Simulation summary

rhombohedral Mg3N2(11-20) (R-3c), 10.8 Å thick film; sX-LDA; calculated VBM–CBM gap 0.99 eV [expt.: bulk Mg3N2 (anti-bixbyite, Ia-3): band gap 2.8 eV]
rhombohedral Zn2HgBeS4 (R3m), Cd_Zn (site 2 of 2), 1 out of 8; GLLB-SC; calculated widest DOS gap near the Fermi level EF 2.020 eV; calculated gap between the highest occupied and lowest unoccupied levels 2.020 eV